First-principles data

| formula | symmetry | system | functional | average DOS within approximately ±0.2 eV of the Fermi level [states/eV per atom] | strain energy per atom [meV per atom] | longitudinal stress in uniaxial tension (+) or compression (−) [GPa] |
|---|---|---|---|---|---|---|
| orthorhombic Si$_{2}$TiW | Pmc2$_{1}$, No. 26 | +2% strain along [001], no Poisson relaxation | PBEsol | 0.732 | 4.644 | 5.313 |